Calculated properties

PBEsol on r2SCAN+rVV10 geometries gives perovskite SrTiO3 with 1 Sc for Ti and 1 Ta for Ti in 4 formula units (lowest arrangement found, stress-free, space group P1, pseudocubic axes a ≤ b ≤ c) (remark: not checked against measurements; its symmetry isn't settled) an average BEC of Sc along a of 4.75 e, a bb component of the Born effective charge tensor averaged over Sc sites of 4.75 e, a mean Z*cc(Sc) of 5.25 e, an average BEC of Ta along a of 6.92 e, a bb component of the Born effective charge tensor averaged over Ta sites of 6.92 e and a mean Z*cc(Ta) of 7.84 e.
r2SCAN ΔSCF on r2SCAN+rVV10 geometries gives a C atom (in C5MoO5; bonded to O and Mo; C-O 1.13 Å, C-Mo 2.08 Å) of reacted Mo(CO)6 (split into C5MoO5 (on Ir and O) and CO (on Ir)) on Ir(111)-(2×2) with 0.25 ML of O in fcc sites (surface coverage 0.98 nm⁻²) (remark: not checked against measurements; other products may be lower) a C 1s core-level shift (work function of the adsorbate-free surface added) with respect to C bound to O and Mo in gaseous molybdenum hexacarbonyl of -1.79 eV, an initial-state part of the C 1s shift (relative to C bonded to O and Mo in gaseous hexacarbonylmolybdenum, after adding the adsorbate-free surface's work function) of 1.00 eV and a final-state (screening) part of the C 1s shift (relative to C bonded to O and Mo in gaseous hexacarbonylmolybdenum, after adding the adsorbate-free surface's work function) of -2.79 eV.
rev-vdW-DF2 predicts that the band of the O-H stretch of weakly hydrogen-bonded OH bonded to Si (2 modes per cell) at the reacting site before the step O-H* + HfBr4 → O-HfBr3* + HBr on α-cristobalite SiO2(101) surface with 4.9 single silanol groups per nm² (A_cell = 1.6 nm²) (remark: such values missed their lab check in r2SCAN+rVV10) has an intensity-weighted mean harmonic frequency of 3539 cm^-1.
HSE gives the Pt_Ga defect in GaN (μ_tot(q = +1) = 2 μB, μ_tot(q = 0) = 3 μB) (remark: such values missed their lab check) an emission FWHM at 0 K for electron capture in charge state +1 of 0.40 eV and a full width at half maximum of the emission band at 0 K for hole capture at charge 0 of 0.37 eV.
BEEF-vdW on rescaled rev-vdW-DF2 geometries gives migration of atomic oxygen into the Al-terminated (001) face of θ-phase CuAl2 (adsorbed oxygen at 5.5 atoms per nm² (4 per cell), only the most loosely bound atom leaving the adlayer, from its most favorable surface site to its most favorable site at most 2.15 Å below the surface) (remark: not checked against measurements) an overall classical barrier height (ZPE excluded) of 1.79 eV.
transition-state theory on HSE06-D3(BJ)//r2SCAN+rVV10 predicts that the etch step (*Si)2GeCl2 → the surface without it + GeCl2(g) (GeCl2 leaving; once the site has reacted with 1 Cl2; Ge in place of the reacting Si atom) on Cl-terminated Si(100)-(2×1), one Cl per dimer atom (A = 1.18 nm² per surface cell) (remark: r2SCAN+rVV10 missed its lab check on barriers; includes the strain of a crowded layer) has a log10 k for crossing the barrier at 25 °C (k in s⁻¹) of -5.3, a log10 k for crossing the barrier at 250 °C (k in s⁻¹) of 2.6 and a log10 k for crossing the barrier at 600 °C (k in s⁻¹) of 6.8.
HSE06 on r2SCAN geometries gives a Zn atom (bonded to 3 O; to 4 O without the defect; 2.67 Å from the defect) at an O vacancy holding two H (charge +2; as one H on metal and a hydroxyl; the missing O was bonded to 2 In and 2 Zn; nearest metals In at 2.0 Å, Zn at 2.2 Å, In at 2.4 Å, Zn at 2.7 Å and Zn at 3.1 Å) in amorphous oxide with a metal composition of In:Ga:Zn = 3:1:1 (remark: such values missed their lab check; a learned potential made the glass) a zinc-67 quadrupolar coupling C_Q of 51.5 MHz.
PBEsol on HSE06 geometries predicts that the N_Si defect in beta-Si3N4 [P6_3/m] (charge 0, spin 1/2, about C1 symmetry, nucleus: Si with 4 N at 1.72 to 1.79 Å, 2.76 Å from the atom with the most spin) has an integrated spin magnetization in the atom's Voronoi volume of 0.010 electrons.
HSE predicts that the Ta_Si defect in 4H-SiC (ground-state structure at each charge state q) (remark: not checked against measurements) has a min eig(Pij), elastic dipole tensor, q = -1, EF − E_VBM = 0 (positive for expansion) of 8.2 eV, an intermediate principal value of the elastic dipole tensor (positive = expansive) for charge state -1, Fermi level at the VBM of 15.9 eV and a largest elastic dipole eigenvalue at charge -1, Fermi energy at the valence-band maximum (positive if the lattice expands) of 15.9 eV.
optB88-vdW on rev-vdW-DF2 geometries gives an ordered monolayer of the phosphonic acid C8H19O3P (R-PO(OH)2 → RPO3H* + ½ H2, R = octyl) on pristine Cu(111) (1-molecule cell, 3.64 molecules/nm²) (remark: this kind of calculation missed its lab check; such changes were mostly too negative; noisy by about 0.05 eV) a work function shift ΔΦ on coating of -0.94 eV.
RPBE gives the Re_Ni defect in Ni (remark: this method missed its lab check) a relaxation volume of 3.9 Å3, a slope of the defect formation energy versus biaxial strain in the (111) plane (tensile positive) of -63 meV/% and a slope of defect formation energy vs. axial tensile strain, uniaxial stress in the [100] direction of -13 meV/%.
LAK on r2SCAN geometries predicts that an O atom (bonded to 2 In and 2 Ga; 3.65 Å from the defect) at an O vacancy holding one H (charge -1; as H on metal; the missing O was bonded to 2 In and 1 Ga; nearest metals In at 1.9 Å, Ga at 2.1 Å, In at 2.3 Å, Zn at 2.7 Å and Zn at 3.2 Å) in amorphous oxide with a metal composition of In:Ga:Zn = 2:1:1 (remark: such values missed their lab check; a learned potential made the glass; it may ionize in a larger cell; metals trap two of the electrons, and in HSE06 such forms are almost never as stable as charge +1) has a C_Q(¹⁷O) of -2.69 MHz.
ωB97M-V with measured sublimation enthalpies gives the reaction Ru(cymene)(chd)(g) + 16 HCOOH(g) → Ru(s) + 32 CO(g) + 27 H2(g) (chd: 1,3-cyclohexadiene, cymene: p-cymene) (remark: this method missed its lab check) a change in enthalpy on reaction, ΔH, at 298 K of 26.00 eV.
LAK on r2SCAN geometries gives an H atom (neighbours Ga at 1.70 Å (which has 4 O), In at 1.79 Å (5 O); nearest O at 2.39 and 2.43 Å) at an O vacancy holding one H (charge -1; as H on metal; the missing O was bonded to 2 In and 2 Ga; nearest metals In at 2.0 Å, In at 2.3 Å, Ga at 2.3 Å, Ga at 2.3 Å and In at 2.9 Å) in amorphous In-Ga-Zn oxide (In:Ga:Zn = 3:2:1) (remark: such values missed their lab check, which had only other elements; a learned potential made the glass; it may ionize in a larger cell; metals trap two of the electrons, and in HSE06 such forms are almost never as stable as charge +1) a ²H QCC (C_Q) of 0.089 MHz and a quadrupolar asymmetry of 0.18.
r²SCAN gives face-centered cubic Pb (remark: not checked against measurements; the phonons aren't converged; the lattice has imaginary phonons at 295 K in one or more functionals) an EPC constant λ of 1.62, a transport e-ph coupling strength λtr of 1.45 and a logarithmic mean phonon energy, ω_log of 4.76 meV. Experimentally, it has an electron–phonon coupling constant of 1.6.
optB88-vdW//rev-vdW-DF2 gives SiHCl3(ads) on (Ni,Si)-terminated NiSi(111) (Si precoverage = 2.6 atoms/nm²) (lateral cell area: 1.16 nm²) (remark: the same calculation in rev-vdW-DF2 missed its lab check on clean surfaces) an adsorption energy ΔE_ads (exothermic negative) of -0.52 eV and a change in adsorption energy relative to the clean surface (positive = weaker binding) of -0.03 eV.